DFT results

Q: What does PBE+U give for Zn2Ni2TiSiO8 (Imm2) (remark: doubtful: it includes the strain energy of another functional's geometry)?
A: The energy of mixing ΔE_mix (reference states: Ni₄TiSiO₈ and Zn₄TiSiO₈, both in space group F-43m) is 0.241 meV per atom.